Calculated properties

At the DFT (r2SCAN) level, sodium bis(oxalato)borate in Cmcm shows a one-dimensional rms displacement of Na atoms at 0 K of 0.079 angstrom, a one-dimensional rms displacement of B atoms at 0 K of 0.059 angstrom, a one-dimensional rms displacement of C atoms at 0 K of 0.058 angstrom and a one-dimensional rms displacement of O atoms at 0 K of 0.067 angstrom.
According to r2SCAN+U, NaNiF3 in Pnma has a one-dimensional rms displacement of Na atoms at 298 K of 0.119 angstrom, a one-dimensional rms displacement of Ni atoms at 298 K of 0.075 angstrom and a one-dimensional rms displacement of F atoms at 298 K of 0.105 angstrom.